First-principles data

Calculations on a (0001)-oriented surface of GaAlO3 (R-3, No. 148) (thickness t = 17.7 Å) with SevenNet-l3i5 (machine-learned potential) yield an E_surf of 0.9 J/m^2.
With PET-MAD-S 1.6 (machine-learned potential), we obtain for ordered In0.6Al0.4As0.8Sb0.1P0.1 (P1, No. 1) a G_VRH of 30.15 GPa, a modulus of elasticity (Hill average) of 77.37 GPa, a maximum phonon frequency at Γ (simulation cell) of 375.8 cm-1 and a mixing energy relative to In3Al2As4Sb and In3Al2As4P in the Cm structure of 2.448 meV/atom.
With PBE+D3(BJ), we obtain for a (0 1 0)-oriented surface of ordered Ga0.4Al0.6Sb (Cm, No. 8) (thickness t = 4.4 Å) an ionization energy of 5.1 eV.
With PBEsol, we obtain for a (1 1 0)-oriented surface of TiPdSi (F-43m, No. 216) (thickness t = 4.1 Å) (remark: doubtful: the gap is so narrow that the bands may be crossed or inverted) a calculated bandgap energy of 0.1 eV.